DFT results

* zinc-blende ScN (space group F-43m, cubic): LDA formation energy -1.93 eV per atom; vs experiment: ScN (Fm-3m): formation enthalpy -75 kcal/mol (298 K)
* Hf2Sc4CuAu (space group Pmmm, orthorhombic), 2/2 SL: BEEF-vdW formation energy -0.23 eV per atom